DFT-r2SCAN gives CrFe4Rh5 (P4/mmm) an absorption of a small sphere in water (400 to 700 nm) of 9.5 μm²/μm³ and an absorption of a small sphere in water (700 to 1350 nm) of 4.0 μm²/μm³. DFT-r2SCAN gives rhombohedral Mg7Ca2 (No. 166) an absorption of a small sphere in water (400 to 700 nm) of 18 μm²/μm³ and an absorption of a small sphere in water (700 to 1350 nm) of 3.2 μm²/μm³. r2SCAN+rVV10 gives orthorhombic Bi5Y (No. 65) an absorption of a small sphere in water (400 to 700 nm) of 11 μm²/μm³ and an absorption of a small sphere in water (700 to 1350 nm) of 2.8 μm²/μm³. DFT-r2SCAN gives Ca2Ag3InSn4 (P-4m2) an absorption of a small sphere in water (400 to 700 nm) of 13 μm²/μm³ and an absorption of a small sphere in water (700 to 1350 nm) of 6.2 μm²/μm³. DFT-r2SCAN predicts that Ti2Cr (I4/mmm) has an absorption of a small sphere in water (400 to 700 nm) of 13 μm²/μm³ and an absorption of a small sphere in water (700 to 1350 nm) of 4.2 μm²/μm³. r2SCAN+rVV10 gives B2 USb an absorption of a small sphere in water (400 to 700 nm) of 13 μm²/μm³ and an absorption of a small sphere in water (700 to 1350 nm) of 4.2 μm²/μm³. DFT-r2SCAN gives tetragonal AuMg4Ba2Ge3 (No. 115) an absorption of a small sphere in water (400 to 700 nm) of 13 μm²/μm³ and an absorption of a small sphere in water (700 to 1350 nm) of 8.1 μm²/μm³. DFT-r2SCAN predicts that monoclinic Sn6In5 (No. 12) has an absorption of a small sphere in water (400 to 700 nm) of 6.6 μm²/μm³ and an absorption of a small sphere in water (700 to 1350 nm) of 1.9 μm²/μm³. r2SCAN+rVV10 gives La5RuTe2 (Pbam) an absorption of a small sphere in water (400 to 700 nm) of 22 μm²/μm³ and an absorption of a small sphere in water (700 to 1350 nm) of 7.1 μm²/μm³. DFT-r2SCAN gives monoclinic GaAuCa4 (No. 15) an absorption of a small sphere in water (400 to 700 nm) of 49 μm²/μm³ and an absorption of a small sphere in water (700 to 1350 nm) of 6.3 μm²/μm³. DFT-r2SCAN predicts that rhombohedral Sn2HfMg (No. 166) has an absorption of a small sphere in water (400 to 700 nm) of 7.7 μm²/μm³ and an absorption of a small sphere in water (700 to 1350 nm) of 3.7 μm²/μm³. DFT-r2SCAN predicts that monoclinic Au2Pd6Ti (No. 12) has an absorption of a small sphere in water (400 to 700 nm) of 12 μm²/μm³ and an absorption of a small sphere in water (700 to 1350 nm) of 3.2 μm²/μm³. DFT-r2SCAN predicts that L21 Co2MnTi has an absorption of a small sphere in water (400 to 700 nm) of 7.3 μm²/μm³ and an absorption of a small sphere in water (700 to 1350 nm) of 3.9 μm²/μm³. DFT-r2SCAN gives tetragonal Ni2HfMg (No. 123) an absorption of a small sphere in water (400 to 700 nm) of 19 μm²/μm³ and an absorption of a small sphere in water (700 to 1350 nm) of 8.3 μm²/μm³. DFT-r2SCAN predicts that tetragonal Ag4BaAs3 (No. 123) has an absorption of a small sphere in water (400 to 700 nm) of 14 μm²/μm³ and an absorption of a small sphere in water (700 to 1350 nm) of 10 μm²/μm³. DFT-r2SCAN gives tetragonal AuMnHf2 (No. 123) an absorption of a small sphere in water (400 to 700 nm) of 20 μm²/μm³ and an absorption of a small sphere in water (700 to 1350 nm) of 5.5 μm²/μm³. DFT-r2SCAN predicts that hexagonal PbRhLa (No. 189) has an absorption of a small sphere in water (400 to 700 nm) of 13 μm²/μm³ and an absorption of a small sphere in water (700 to 1350 nm) of 4.7 μm²/μm³. DFT-r2SCAN gives Hf4GaGe (I422) an absorption of a small sphere in water (400 to 700 nm) of 14 μm²/μm³ and an absorption of a small sphere in water (700 to 1350 nm) of 6.7 μm²/μm³. DFT-r2SCAN predicts that orthorhombic Ag5IrMg6 (No. 71) has an absorption of a small sphere in water (400 to 700 nm) of 17 μm²/μm³ and an absorption of a small sphere in water (700 to 1350 nm) of 2.7 μm²/μm³. DFT-r2SCAN predicts that tetragonal Mg2Sc (No. 139) has an absorption of a small sphere in water (400 to 700 nm) of 17 μm²/μm³ and an absorption of a small sphere in water (700 to 1350 nm) of 5.4 μm²/μm³. r2SCAN+U predicts that MnIrO4 (Cmmm) has an absorption of a small sphere in water (400 to 700 nm) of 15 μm²/μm³ and an absorption of a small sphere in water (700 to 1350 nm) of 5.9 μm²/μm³. DFT-r2SCAN predicts that tetragonal AlTi2Sb3 (No. 115) has an absorption of a small sphere in water (400 to 700 nm) of 8.1 μm²/μm³ and an absorption of a small sphere in water (700 to 1350 nm) of 4.3 μm²/μm³. DFT-r2SCAN gives tetragonal NiCoCaB2 (No. 119) an absorption of a small sphere in water (400 to 700 nm) of 21 μm²/μm³ and an absorption of a small sphere in water (700 to 1350 nm) of 7.9 μm²/μm³. DFT-r2SCAN predicts that tetragonal PdNi2Co (No. 123) has an absorption of a small sphere in water (400 to 700 nm) of 14 μm²/μm³ and an absorption of a small sphere in water (700 to 1350 nm) of 2.7 μm²/μm³.